| Compound | Symmetry | Case | Method | Remark | Result |
|---|---|---|---|---|---|
| SrMgSi | Pnma, #62 | holes | r2SCAN with spin–orbit coupling | The undoped crystal's own electrons and holes change the coefficient by 10 μV/K or more up to 10¹⁸ per cm³ at 300 K, up to 10¹⁹ at 600 K and up to 10²⁰ at 900 K, and the second set's often at heavier doping and lower temperature too. Those values, of which some even have their sign reversed, hang on the gap, and on giving electrons and holes the same relaxation time. r2SCAN usually makes a gap too narrow. HSE06 gives these bands a gap of 0.35 eV | thermopower at 900 K for a doping level of 1e+18 cm⁻³ -46 μV/K; thermopower at 900 K for a doping level of 1e+19 cm⁻³ 13 μV/K; thermopower at 900 K for a doping level of 1e+20 cm⁻³ 212 μV/K; thermopower at 900 K for a doping level of 1e+21 cm⁻³ 97 μV/K |
| Ca3Si2O7 | Ima2 | holes | r2SCAN with spin–orbit coupling | The holes are so heavy that they may hop rather than move in bands, which the calculation assumes | thermopower at 900 K for a doping level of 1e+18 cm⁻³ 848 μV/K; thermopower at 900 K for a doping level of 1e+19 cm⁻³ 650 μV/K; thermopower at 900 K for a doping level of 1e+20 cm⁻³ 451 μV/K; thermopower at 900 K for a doping level of 1e+21 cm⁻³ 254 μV/K |
| ordered AgSn0.5Si0.5S2 | Pmn2_1, #31 | holes | r2SCAN with spin–orbit coupling | - | thermopower at 900 K for a doping level of 1e+18 cm⁻³ 732 μV/K; thermopower at 900 K for a doping level of 1e+19 cm⁻³ 534 μV/K; thermopower at 900 K for a doping level of 1e+20 cm⁻³ 336 μV/K; thermopower at 900 K for a doping level of 1e+21 cm⁻³ 146 μV/K |
| Ba2Ca2Bi2Se | I4/mmm, #139 | conduction-band electrons | HSE06 with spin–orbit coupling | - | thermopower at 900 K for a doping level of 1e+18 cm⁻³ -50 μV/K; thermopower at 900 K for a doping level of 1e+19 cm⁻³ -263 μV/K; thermopower at 900 K for a doping level of 1e+20 cm⁻³ -147 μV/K |
| GaAl2Sb3 | Cc, #9 | conduction-band electrons | r2SCAN with spin–orbit coupling | The undoped crystal's own electrons and holes change the coefficient by 10 μV/K or more up to 10¹⁸ per cm³ at 900 K, and the second set's often at heavier doping and lower temperature too. Those values hang on the gap, and on giving electrons and holes the same relaxation time. r2SCAN usually makes a gap too narrow. HSE06 gives these bands a gap of 1.35 eV | thermopower at 900 K for a doping level of 1e+18 cm⁻³ -672 μV/K; thermopower at 900 K for a doping level of 1e+19 cm⁻³ -496 μV/K; thermopower at 900 K for a doping level of 1e+20 cm⁻³ -300 μV/K; thermopower at 900 K for a doping level of 1e+21 cm⁻³ -125 μV/K |
| GaAlO3 | Pna2_1, #33 | holes | HSE06 with spin–orbit coupling | The holes are so heavy that they may hop rather than move in bands, which the calculation assumes | thermopower at 900 K for a doping level of 1e+18 cm⁻³ 854 μV/K; thermopower at 900 K for a doping level of 1e+19 cm⁻³ 656 μV/K; thermopower at 900 K for a doping level of 1e+20 cm⁻³ 458 μV/K; thermopower at 900 K for a doping level of 1e+21 cm⁻³ 259 μV/K |
| K2P2S6 | Immm | electrons | r2SCAN with spin–orbit coupling | - | thermopower at 900 K for a doping level of 1e+18 cm⁻³ -694 μV/K; thermopower at 900 K for a doping level of 1e+19 cm⁻³ -496 μV/K; thermopower at 900 K for a doping level of 1e+20 cm⁻³ -299 μV/K; thermopower at 900 K for a doping level of 1e+21 cm⁻³ -108 μV/K |
| double perovskite La2MgPtO6 | - | holes | HSE06 with spin–orbit coupling | - | thermopower at 900 K for a doping level of 1e+18 cm⁻³ 760 μV/K; thermopower at 900 K for a doping level of 1e+19 cm⁻³ 562 μV/K; thermopower at 900 K for a doping level of 1e+20 cm⁻³ 365 μV/K; thermopower at 900 K for a doping level of 1e+21 cm⁻³ 175 μV/K |